{"compound": "beta-Ga2O3", "system": "nearest-neighbor Ca_Ga–v_Ga pair, charge -1, spin 1/2, on the Ga site with 4 O at a mean 1.84 Å and the Ga site with 6 O at a mean 2.00 Å, about C1 symmetry, nucleus: O with 1 O at 1.30 Å, 1 Ga at 2.18 Å and 1 Ca at 2.37 Å, with the most spin", "method": "DD-PBE0 on HSE06 geometries", "remark": "the sign means little, as η is near 1", "e²qQ/h for ¹⁷O [MHz]": 15.1}
{"compound": "monoclinic ZrO2", "system": "nearest-neighbor Cl_O–F_i pair, charge -1, spin 1/2, on the O site with 3 Zr at a mean 2.09 Å, about C1 symmetry, nucleus: O with 4 Zr at 2.12 to 2.27 Å, 2.12 Å from the atom with the most spin", "method": "r²SCAN on HSE06 geometries", "e²qQ/h for ¹⁷O [MHz]": -0.42, "net unpaired spin inside the atomic Voronoi polyhedron [electrons]": 0.061}
{"compound": "monoclinic HfO2", "system": "nearest-neighbor La_Hf–Cu_i pair, charge -1, spin 1/2, about C1 symmetry, nucleus: O with 4 Hf at 2.08 to 2.32 Å and 1 Cu at 2.23 Å, 2.23 Å from the atom with the most spin", "method": "r²SCAN on HSE06 geometries", "remark": "this charge is never the stable one", "e²qQ/h for ¹⁷O [MHz]": 1.44, "net unpaired spin inside the atomic Voronoi polyhedron [electrons]": 0.083}
{"compound": "wurtzite ZnO", "space_group": "P63mc", "system": "Ag on Zn's site next to N on O's site, charge +1, spin 1/2, about Cs symmetry, nucleus: O with 4 Zn at 1.94 to 1.98 Å, 4.08 Å from the atom with the most spin, mean of 2 alike", "method": "r²SCAN on HSE06 geometries", "remark": "this charge is never the stable one; the ground state is unsure", "e²qQ/h for ¹⁷O [MHz]": -0.65, "net unpaired spin inside the atomic Voronoi polyhedron [electrons]": -0.010}
{"compound": "HfZrO4", "space_group": "Pc", "system": "nearest-neighbor W_Hf–H_i pair, polar orthorhombic phase, Hf and Zr in alternate (001) planes, charge -1, spin 1, about C1 symmetry, nucleus: O with 1 Hf at 2.03 Å and 2 Zr at 2.03 to 2.13 Å, 2.93 Å from the atom with the most spin", "method": "r²SCAN on HSE06 geometries", "e²qQ/h for ¹⁷O [MHz]": 0.88, "net unpaired spin inside the atomic Voronoi polyhedron [electrons]": 0.015}
{"compound": "θ-Al2O3", "system": "Hf_Al, charge 0, spin 1/2, on the Al site with 6 O at a mean 1.93 Å, about Cs symmetry, nucleus: O with 3 Al at 1.75 to 1.88 Å, 3.43 Å from the atom with the most spin", "method": "r²SCAN on HSE06 geometries", "e²qQ/h for ¹⁷O [MHz]": 2.80, "net unpaired spin inside the atomic Voronoi polyhedron [electrons]": 0.039}
{"compound": "rutile SnO2", "space_group": "P42/mnm", "system": "Al on Sn's site next to Nb on Sn's site, charge +1, spin 1/2, about Cs symmetry, nucleus: O with 1 Al at 1.93 Å and 2 Sn at 2.10 Å, 2.69 Å from the atom with the most spin, mean of 2 alike", "method": "r²SCAN on HSE06 geometries", "e²qQ/h for ¹⁷O [MHz]": 5.08, "net unpaired spin inside the atomic Voronoi polyhedron [electrons]": 0.074}
{"compound": "HfSiO4", "space_group": "I41/amd", "system": "Fe_Hf, charge -2, spin 2, about D2d symmetry, nucleus: O with 1 Si at 1.60 Å, 1 Hf at 2.15 Å and 1 Fe at 2.16 Å, 2.16 Å from the atom with the most spin, mean of 4 alike", "method": "r²SCAN on HSE06 geometries", "remark": "the sign means little, as η is near 1", "e²qQ/h for ¹⁷O [MHz]": -2.55}